Relaxed structures from a DFT study of Mn substituting for Si at the (131) twin boundary in C54 TiSi2

They can include metastable forms and reference structures, such as a clean host or a free molecule. Learned potentials proposed many of the starting structures, and made any amorphous part.

A slab (MnSi95Ti48, net moment 3.6 μB), relaxed in r2SCAN with the first 24 atoms held:
144
Lattice="6.2638 7.4844 0 -3.5063 7.4844 0 0 0 38.73" pbc="T T F"
Si 1.315 4.378 17.936
Si 2.694 11.862 17.936
Ti 0.093 6.913 18.009
Ti 4.978 6.913 18.009
Si -1.007 9.375 18.069
Si 3.877 9.375 18.069
Si -2.359 6.437 18.291
Si 2.526 6.437 18.291
Si 0.026 1.689 18.4
Si 1.405 9.173 18.4
Ti -1.11 4.064 18.481
Ti 0.269 11.548 18.481
Ti 1.395 2.971 20.236
Si 0.334 5.364 20.227
Ti 2.774 10.455 20.236
Si 1.713 12.848 20.227
Si -0.907 8.068 20.274
Si 3.978 8.069 20.274
Si 0.205 0.783 20.758
Ti -2.143 5.876 20.789
Ti 2.742 5.876 20.789
Si 1.584 8.267 20.758
Si -1.062 3.403 20.951
Si 0.317 10.887 20.951
Mn 3.478 6.957 6.354
Si 2.548 9.434 6.439
Si 1.154 1.983 6.488
Ti -0.047 4.467 6.548
Si -1.318 6.993 6.539
Ti 1.396 11.852 6.564
Si 2.427 4.113 6.975
Si 2.486 14.153 6.979
Ti 0.093 9.111 7.073
Ti 5.001 9.17 7.097
Si 3.798 11.494 7.143
Si 1.059 6.619 7.155
Si 3.659 5.542 8.669
Si -1.222 5.551 8.722
Si -0.014 2.98 8.817
Ti -2.42 7.974 8.763
Ti 2.448 7.989 8.788
Si 1.34 10.441 8.827
Ti 1.219 5.113 9.337
Si 4.906 7.593 9.314
Si -1.106 10.113 9.304
Si 3.778 10.132 9.299
Ti 2.589 12.602 9.301
Si 0.022 7.599 9.39
Si -0.065 1.486 11.038
Ti -1.225 3.976 11.077
Si -2.41 6.455 11.093
Si 2.484 6.459 11.094
Si 1.312 8.984 11.06
Ti 0.148 11.469 11.057
Si 0.04 6.118 11.619
Si 4.926 6.121 11.604
Ti 3.761 8.593 11.641
Si 1.216 3.581 11.657
Ti -1.127 8.59 11.653
Si 2.589 11.075 11.653
Si 2.49 4.986 13.306
Si 3.867 12.474 13.308
Ti 1.314 7.464 13.365
Ti 6.198 7.462 13.357
Si 0.146 9.938 13.397
Si 5.035 9.934 13.391
Si 1.215 2.11 13.899
Ti 0.05 4.59 13.931
Si 2.593 9.597 13.896
Ti 1.429 12.075 13.935
Si -1.13 7.07 13.965
Si 3.758 7.066 13.962
Ti 2.49 3.462 15.625
Si 0.141 8.469 15.631
Si 5.027 8.467 15.628
Ti 3.869 10.946 15.623
Si 1.338 5.947 15.658
Si 2.717 13.435 15.656
Si 0.044 3.075 16.225
Si -1.097 5.591 16.161
Si 3.79 5.592 16.158
Si 1.423 10.561 16.224
Ti -2.294 8.087 16.258
Ti 2.591 8.087 16.253
Ti 0.247 6.984 22.455
Ti 5.132 6.984 22.455
Si -0.93 9.443 22.499
Si 3.955 9.443 22.5
Si 1.446 4.512 22.565
Si 2.825 11.997 22.565
Ti 0.142 2.383 23.061
Si -1.002 4.841 23.062
Si 3.883 4.841 23.062
Si -2.202 7.376 23.123
Si 2.683 7.376 23.123
Ti 1.521 9.868 23.061
Ti 2.595 3.526 24.824
Si 1.422 5.994 24.793
Si 0.266 8.53 24.842
Si 5.151 8.53 24.842
Ti 3.973 11.01 24.824
Si 2.801 13.478 24.793
Si -2.179 8.864 25.34
Si 2.706 8.864 25.34
Si 0.154 3.91 25.412
Ti -1.02 6.393 25.377
Ti 3.864 6.393 25.377
Si 1.532 11.394 25.412
Si -1.115 2.517 27.073
Si -2.291 5.047 27.125
Si 2.594 5.047 27.125
Ti -3.455 7.523 27.082
Ti 1.43 7.523 27.082
Si 0.264 10.002 27.073
Si 0.15 5.388 27.643
Si 1.529 12.873 27.643
Ti 1.33 2.905 27.66
Si -1.016 7.915 27.689
Si 3.869 7.915 27.689
Ti 2.708 10.39 27.66
Si 0.067 1.583 29.442
Ti -1.114 4.065 29.436
Si -2.293 6.533 29.371
Si 2.592 6.533 29.371
Si 1.446 9.067 29.442
Ti 0.265 11.55 29.436
Ti 0.146 6.907 29.94
Ti 5.031 6.907 29.94
Si -0.978 9.385 29.921
Si 3.907 9.385 29.92
Si 1.333 4.483 30.04
Si 2.712 11.967 30.04
Si 0.067 2.946 31.633
Ti -2.278 8.081 31.645
Ti 2.607 8.081 31.645
Si 1.446 10.43 31.633
Si -1.157 5.634 31.718
Si 3.728 5.634 31.718
Ti 2.524 3.411 32.199
Si 1.286 5.927 32.206
Si 0.142 8.349 32.239
Si 5.027 8.349 32.239
Ti 3.902 10.896 32.198
Si 2.664 13.411 32.206

A slab (MnSi95Ti48, net moment 2.4 μB), relaxed in r2SCAN with the first 24 atoms held:
144
Lattice="6.2638 7.4844 0 -3.5063 7.4844 0 0 0 38.73" pbc="T T F"
Si 1.315 4.378 17.936
Si 2.694 11.862 17.936
Ti 0.093 6.913 18.009
Ti 4.978 6.913 18.009
Si -1.007 9.375 18.069
Si 3.877 9.375 18.069
Si -2.359 6.437 18.291
Si 2.526 6.437 18.291
Si 0.026 1.689 18.4
Si 1.405 9.173 18.4
Ti -1.11 4.064 18.481
Ti 0.269 11.548 18.481
Ti 1.395 2.971 20.236
Si 0.334 5.364 20.227
Ti 2.774 10.455 20.236
Si 1.713 12.848 20.227
Si -0.907 8.068 20.274
Si 3.978 8.069 20.274
Si 0.205 0.783 20.758
Ti -2.143 5.876 20.789
Ti 2.742 5.876 20.789
Si 1.584 8.267 20.758
Si -1.062 3.403 20.951
Si 0.317 10.887 20.951
Si 1.093 1.935 6.495
Ti -0.034 4.475 6.538
Si -1.267 6.989 6.533
Si 3.618 6.989 6.533
Si 2.472 9.419 6.495
Ti 1.345 11.96 6.538
Si 1.173 6.691 7.025
Si 2.551 14.175 7.025
Si 2.394 4.011 7.104
Ti 0.053 9.141 7.095
Ti 4.938 9.141 7.095
Si 3.773 11.495 7.104
Si -1.223 5.548 8.694
Si 3.662 5.548 8.694
Si -0.027 2.968 8.812
Ti -2.409 7.975 8.79
Ti 2.476 7.975 8.79
Si 1.352 10.452 8.812
Ti 1.215 5.13 9.306
Si -1.108 10.134 9.293
Si 3.777 10.134 9.293
Ti 2.594 12.614 9.306
Si 0.037 7.597 9.369
Si 4.922 7.597 9.369
Si -0.063 1.495 11.051
Ti -1.227 3.973 11.073
Si -2.404 6.454 11.095
Si 2.481 6.454 11.095
Si 1.316 8.979 11.051
Ti 0.151 11.457 11.073
Si 0.042 6.115 11.611
Si 4.927 6.115 11.611
Ti -1.122 8.591 11.649
Ti 3.763 8.591 11.649
Si 1.215 3.588 11.653
Si 2.594 11.073 11.653
Si 2.49 4.987 13.308
Si 3.868 12.472 13.308
Ti 1.314 7.462 13.361
Ti 6.199 7.462 13.361
Si 0.149 9.935 13.394
Si 5.035 9.936 13.394
Si 1.216 2.11 13.899
Ti 0.05 4.591 13.93
Si 2.595 9.594 13.899
Ti 1.429 12.076 13.93
Si -1.128 7.067 13.966
Si 3.757 7.067 13.966
Ti 2.49 3.461 15.626
Si 0.143 8.467 15.631
Si 5.027 8.467 15.631
Ti 3.869 10.945 15.626
Si 1.339 5.949 15.657
Si 2.717 13.433 15.657
Si 0.044 3.075 16.224
Si -1.095 5.59 16.159
Si 3.79 5.59 16.16
Si 1.422 10.56 16.224
Ti -2.293 8.087 16.256
Ti 2.591 8.087 16.256
Ti 0.245 6.984 22.456
Ti 5.128 6.981 22.453
Si -0.931 9.44 22.493
Si 3.954 9.44 22.497
Si 1.448 4.511 22.565
Si 2.824 11.995 22.563
Ti 0.142 2.382 23.059
Si -1.002 4.841 23.064
Si 3.882 4.838 23.062
Si -2.204 7.374 23.124
Si 2.68 7.373 23.126
Ti 1.519 9.867 23.06
Ti 2.594 3.531 24.83
Si 1.42 5.991 24.809
Si 0.269 8.529 24.837
Si 5.153 8.524 24.835
Ti 3.972 11.005 24.819
Si 2.798 13.47 24.789
Si -2.177 8.869 25.33
Si 0.148 3.905 25.412
Ti -1.023 6.394 25.375
Ti 3.863 6.385 25.37
Si 2.712 8.864 25.35
Si 1.532 11.389 25.409
Si -1.128 2.487 27.066
Si -2.299 5.032 27.106
Ti -3.446 7.516 27.063
Ti 1.421 7.532 27.081
Si 0.258 10.005 27.082
Si 2.59 5.111 27.216
Ti 1.324 2.91 27.649
Si 0.153 5.396 27.683
Si -1.024 7.916 27.69
Si 3.88 7.865 27.712
Ti 2.699 10.386 27.673
Si 1.507 12.893 27.661
Si -2.309 6.491 29.322
Si 0.062 1.57 29.405
Ti -1.156 4.012 29.405
Si 1.452 8.981 29.438
Ti 0.26 11.497 29.414
Mn 2.558 6.559 29.47
Si 3.887 9.306 29.927
Si -1.003 9.373 29.928
Si 1.286 4.439 29.971
Ti 0.043 6.894 29.982
Ti 5.094 6.907 29.95
Si 2.696 11.962 30.033
Si 0.053 2.945 31.625
Si 3.714 5.617 31.628
Ti -2.299 8.019 31.623
Si 1.418 10.417 31.588
Si -1.192 5.536 31.677
Ti 2.591 8.103 31.747
Si 1.304 5.885 32.036
Ti 2.493 3.405 32.186
Ti 3.871 10.86 32.194
Si 2.632 13.347 32.211
Si 5.037 8.349 32.253
Si 0.097 8.412 32.262

A slab (MnSi95Ti48, net moment 2.5 μB), relaxed in r2SCAN with the first 24 atoms held:
144
Lattice="6.2638 7.4844 0 -3.5063 7.4844 0 0 0 38.73" pbc="T T F"
Si 1.315 4.378 17.936
Si 2.694 11.862 17.936
Ti 0.093 6.913 18.009
Ti 4.978 6.913 18.009
Si -1.007 9.375 18.069
Si 3.877 9.375 18.069
Si -2.359 6.437 18.291
Si 2.526 6.437 18.291
Si 0.026 1.689 18.4
Si 1.405 9.173 18.4
Ti -1.11 4.064 18.481
Ti 0.269 11.548 18.481
Ti 1.395 2.971 20.236
Si 0.334 5.364 20.227
Ti 2.774 10.455 20.236
Si 1.713 12.848 20.227
Si -0.907 8.068 20.274
Si 3.978 8.069 20.274
Si 0.205 0.783 20.758
Ti -2.143 5.876 20.789
Ti 2.742 5.876 20.789
Si 1.584 8.267 20.758
Si -1.062 3.403 20.951
Si 0.317 10.887 20.951
Si 1.092 1.936 6.495
Ti -0.034 4.476 6.538
Si -1.268 6.99 6.533
Si 3.617 6.99 6.533
Si 2.471 9.421 6.495
Ti 1.344 11.961 6.538
Si 1.172 6.692 7.025
Si 2.551 14.176 7.025
Si 2.394 4.012 7.104
Ti 0.053 9.142 7.095
Ti 4.937 9.142 7.095
Si 3.772 11.496 7.104
Si -1.223 5.549 8.694
Si 3.661 5.549 8.694
Si -0.027 2.969 8.812
Ti -2.41 7.976 8.79
Ti 2.475 7.976 8.79
Si 1.351 10.453 8.812
Ti 1.215 5.131 9.306
Si -1.108 10.135 9.293
Si 3.777 10.135 9.293
Ti 2.594 12.615 9.306
Si 0.037 7.598 9.369
Si 4.922 7.598 9.369
Si -0.063 1.495 11.051
Ti -1.228 3.974 11.073
Si -2.404 6.454 11.095
Si 2.481 6.454 11.095
Si 1.315 8.98 11.051
Ti 0.151 11.458 11.073
Si 0.041 6.115 11.611
Si 4.926 6.115 11.611
Ti -1.123 8.592 11.649
Ti 3.762 8.592 11.649
Si 1.215 3.589 11.653
Si 2.593 11.073 11.653
Si 2.489 4.988 13.308
Si 3.868 12.472 13.308
Ti 1.314 7.462 13.361
Ti 6.199 7.462 13.361
Si 0.149 9.936 13.394
Si 5.034 9.936 13.394
Si 1.216 2.11 13.898
Ti 0.05 4.591 13.931
Si 2.595 9.595 13.898
Ti 1.429 12.076 13.93
Si -1.128 7.067 13.966
Si 3.757 7.067 13.966
Ti 2.49 3.461 15.626
Si 0.143 8.468 15.631
Si 5.027 8.467 15.632
Ti 3.869 10.945 15.626
Si 1.339 5.949 15.657
Si 2.717 13.433 15.657
Si 0.044 3.075 16.224
Si -1.095 5.59 16.159
Si 3.79 5.591 16.16
Si 1.422 10.56 16.224
Ti -2.293 8.087 16.256
Ti 2.591 8.087 16.256
Ti 0.245 6.979 22.45
Ti 5.13 6.984 22.455
Si -0.93 9.44 22.494
Si 3.954 9.444 22.502
Si 1.444 4.506 22.555
Si 2.82 11.999 22.567
Ti 0.142 2.381 23.065
Si -1.004 4.839 23.061
Si 3.879 4.841 23.064
Si -2.202 7.378 23.131
Si 2.681 7.376 23.12
Ti 1.518 9.871 23.061
Ti 2.592 3.517 24.825
Si 1.418 5.986 24.778
Si 0.267 8.54 24.849
Si 5.151 8.53 24.847
Ti 3.971 11.017 24.828
Si 2.797 13.481 24.795
Si -2.182 8.856 25.342
Si 2.707 8.87 25.335
Si 0.156 3.906 25.41
Ti -1.016 6.397 25.377
Ti 3.855 6.394 25.376
Si 1.523 11.393 25.427
Ti 1.416 7.482 27.034
Ti 0.04 0.049 27.097
Si -1.108 2.521 27.079
Si 2.586 5.038 27.132
Si -2.288 5.073 27.122
Si 0.288 9.966 27.136
Ti 2.74 10.434 27.637
Si 1.516 12.872 27.627
Ti 1.326 2.889 27.666
Si 0.136 5.37 27.652
Si -0.999 7.913 27.744
Si 3.827 7.942 27.715
Ti -1.136 4.055 29.438
Si -2.354 6.525 29.383
Si 2.517 6.572 29.363
Mn 1.395 8.977 29.382
Ti 0.214 11.555 29.403
Si 0.024 1.584 29.464
Ti 4.988 6.892 29.94
Si -1.032 9.354 29.947
Si 3.849 9.387 29.914
Ti 0.05 6.817 30.026
Si 2.674 11.927 29.999
Si 1.301 4.457 30.065
Si 1.403 10.385 31.486
Si 0.016 2.932 31.677
Si -1.234 5.54 31.739
Si 3.693 5.591 31.681
Ti -2.344 8.037 31.664
Ti 2.567 8.039 31.653
Si 0.092 8.423 32.14
Ti 2.483 3.402 32.214
Si 1.267 5.834 32.23
Si 4.974 8.352 32.226
Ti 3.828 10.861 32.214
Si 2.594 13.37 32.2

A slab (MnSi95Ti48, net moment 1.4 μB), relaxed in r2SCAN with the first 24 atoms held:
144
Lattice="6.2638 7.4844 0 -3.5063 7.4844 0 0 0 38.73" pbc="T T F"
Si 1.315 4.378 17.936
Si 2.694 11.862 17.936
Ti 0.093 6.913 18.009
Ti 4.978 6.913 18.009
Si -1.007 9.375 18.069
Si 3.877 9.375 18.069
Si -2.359 6.437 18.291
Si 2.526 6.437 18.291
Si 0.026 1.689 18.4
Si 1.405 9.173 18.4
Ti -1.11 4.064 18.481
Ti 0.269 11.548 18.481
Ti 1.395 2.971 20.236
Si 0.334 5.364 20.227
Ti 2.774 10.455 20.236
Si 1.713 12.848 20.227
Si -0.907 8.068 20.274
Si 3.978 8.069 20.274
Si 0.205 0.783 20.758
Ti -2.143 5.876 20.789
Ti 2.742 5.876 20.789
Si 1.584 8.267 20.758
Si -1.062 3.403 20.951
Si 0.317 10.887 20.951
Si 1.093 1.936 6.495
Ti -0.033 4.476 6.538
Si -1.267 6.99 6.533
Si 3.618 6.99 6.533
Si 2.472 9.42 6.495
Ti 1.345 11.961 6.538
Si 1.173 6.692 7.026
Si 2.552 14.176 7.026
Si 2.395 4.012 7.104
Ti 0.054 9.142 7.095
Ti 4.939 9.142 7.095
Si 3.774 11.496 7.104
Si -1.223 5.549 8.694
Si 3.662 5.549 8.694
Si -0.026 2.968 8.812
Ti -2.409 7.976 8.79
Ti 2.476 7.976 8.79
Si 1.352 10.453 8.813
Ti 1.216 5.131 9.306
Si -1.107 10.135 9.293
Si 3.778 10.135 9.293
Ti 2.595 12.615 9.306
Si 0.038 7.598 9.369
Si 4.923 7.598 9.369
Si -0.063 1.495 11.051
Ti -1.227 3.973 11.074
Si -2.403 6.454 11.095
Si 2.482 6.454 11.095
Si 1.316 8.98 11.052
Ti 0.152 11.458 11.074
Si 0.042 6.115 11.611
Si 4.927 6.115 11.611
Ti -1.122 8.592 11.649
Ti 3.763 8.592 11.649
Si 1.215 3.589 11.653
Si 2.594 11.073 11.653
Si 2.49 4.988 13.308
Si 3.869 12.472 13.308
Ti 1.314 7.462 13.361
Ti 6.199 7.462 13.361
Si 0.15 9.936 13.394
Si 5.035 9.936 13.394
Si 1.216 2.11 13.899
Ti 0.051 4.591 13.93
Si 2.595 9.595 13.899
Ti 1.429 12.076 13.93
Si -1.127 7.067 13.966
Si 3.758 7.067 13.966
Ti 2.49 3.461 15.626
Si 0.143 8.468 15.631
Si 5.028 8.467 15.631
Ti 3.869 10.945 15.626
Si 1.339 5.949 15.657
Si 2.718 13.434 15.657
Si 0.044 3.076 16.224
Si -1.095 5.59 16.159
Si 3.79 5.591 16.16
Si 1.423 10.56 16.224
Ti -2.293 8.088 16.256
Ti 2.592 8.088 16.256
Ti 0.246 6.985 22.455
Ti 5.131 6.982 22.455
Si -0.931 9.444 22.499
Si 3.955 9.442 22.497
Si 1.444 4.513 22.565
Si 2.824 11.995 22.563
Ti 0.142 2.386 23.064
Si -1.003 4.844 23.062
Si 3.882 4.84 23.061
Si -2.202 7.378 23.125
Si 2.683 7.374 23.118
Ti 1.521 9.868 23.059
Ti 2.592 3.532 24.828
Si 1.419 6.004 24.799
Si 0.265 8.538 24.849
Si 5.15 8.524 24.836
Ti 3.973 11.005 24.816
Si 2.802 13.476 24.79
Si -2.18 8.867 25.345
Si 2.707 8.859 25.335
Si 0.15 3.919 25.415
Ti -1.022 6.4 25.379
Ti 3.863 6.39 25.371
Si 1.53 11.394 25.409
Si -1.12 2.501 27.052
Si -2.283 5.035 27.119
Si 2.595 5.059 27.141
Ti -3.448 7.514 27.088
Ti 1.427 7.543 27.096
Si 0.25 10.002 27.069
Ti 2.699 10.375 27.647
Si 1.543 12.865 27.637
Ti 1.315 2.914 27.668
Si 0.153 5.41 27.651
Si -1.014 7.923 27.722
Si 3.868 7.909 27.689
Si 0.045 1.536 29.404
Ti -1.099 4.01 29.374
Si -2.284 6.464 29.366
Si 2.568 6.551 29.379
Ti 0.24 11.583 29.405
Si 1.428 9.164 29.536
Ti 5.038 6.876 29.932
Si -1.03 9.441 29.945
Si 3.878 9.356 29.923
Ti 0.132 6.967 30.038
Si 2.74 11.853 29.97
Si 1.294 4.521 30.114
Si 0.024 2.868 31.557
Si -1.169 5.496 31.619
Ti -2.294 7.978 31.65
Si 3.646 5.667 31.739
Ti 2.601 8.094 31.679
Mn 1.418 11.043 31.89
Si 0.183 8.832 32.12
Ti 3.903 10.771 32.189
Si 2.653 13.244 32.244
Ti 2.333 3.496 32.291
Si 1.251 5.949 32.261
Si 5.026 8.194 32.283
